Computed values

ZnWSe4 [P2/c] | PBEsol | lattice constant a 5.641 Å | lattice constant b 7.531 Å | lattice constant c 6.174 Å | density 7.155 g/cm³ | mean distance to the nearest neighbour 2.434 Å | β of the conventional cell 90.65 °
Al8PAs3Sb4 [C2], +1.5% uniaxial strain along [010] | mBJ+SOC | calculated band gap 1.73 eV
FeCo3Pt3 [R3m] | MACE-MPA-0 (machine-learned potential) | bulk modulus 214 GPa
NaPb2GaO4 [I-42m] | vdW-DF3-opt1 | volume 17.1 Å³ per atom